Within DFT-r2SCAN, Cs2GeF2Cl4 (I4/mmm) (remark: doubtful) is found to have a hole mass (harmonic mean over directions) of 1.564 m_e.
Zr2AgAl (I4/mmm, #139) was studied in vdW-DF2, where its density of states within about 0.2 eV of the Fermi level equals 0.892 states/eV per atom and its mean Fermi velocity equals 3.885 10⁵ m/s.
Within DFT-HSE06, Se_O (site 1 of 3) in titanite-type CaGe2O5 (C2/c, #15) (1 in 20) is found to have a lattice constant a of 6.728 Å, a lattice constant b of 8.926 Å, a lattice constant c of 7.164 Å, a mean distance from the doped site to its 2 nearest neighbours of 2.373 Å and a change in volume per atom of 6.525 %.
the (010) AgCdAlTe3 surface (Cm, #8) (4.4 Å film) was studied in HISS+SOC (remark: doubtful: it includes the strain energy of another functional's geometry), where its surface energy equals 0.23 J/m².
Within r2SCAN+rVV10, K_Ba in BaPbSn2O6 (Pmm2, #25) (1 in 4) (remark: doubtful) is found to have a net spin moment of the cell of 0.051 μB and a largest spin moment on one atom of 0.041 μB.
Within DFT-HSE06, NiCdF6 (R-3, #148) is found to have a calculated widest gap near the Fermi level of 3.785 eV and a calculated gap between filled and empty levels of 3.785 eV.
Within TPSS, neutral Vac_As (site 1 of 2) in In6P2As3Sb (P2/m, #10) (24-atom cell) is found to have a density of states within about 0.4 eV of the Fermi level of 0.394 states/eV per atom.
Sb_Se in Te2Se (R3m, #160) (1 in 16) was studied in rev-vdW-DF2 (remark: doubtful: it includes the strain energy of another functional's geometry), where its substitution energy equals 0.76 eV.